Calculated properties

At the rev-vdW-DF2 level, SiH2Cl adsorbed on Rh(111) (remark: some starts fell apart, so it may be short-lived) shows a shortest bond from adsorbate Si to surface Rh of 2.28 Å, a shortest bond from adsorbate Cl to surface Rh of 2.44 Å, a Si-H bond length within the adsorbate of 1.50 Å and a Si-Cl bond length within the adsorbate of 2.21 Å. According to rev-vdW-DF2, SiClF on Si-terminated MnP-type RhSi(011), axes b < a < c has a shortest bond from adsorbate Si to surface Rh of 2.33 Å, a F-Si bond length within the adsorbate of 1.61 Å and a Si-Cl bond length within the adsorbate of 2.09 Å. At the rev-vdW-DF2 level, Si2 on Al/Rh-terminated RhAl(110) (remark: an adsorbate's atoms are at most weakly bonded to each other) shows a shortest bond from adsorbate Si to surface Rh of 2.43 Å, a shortest bond from adsorbate Si to surface Al of 2.44 Å and a Si-Si bond length within the adsorbate of 2.59 Å.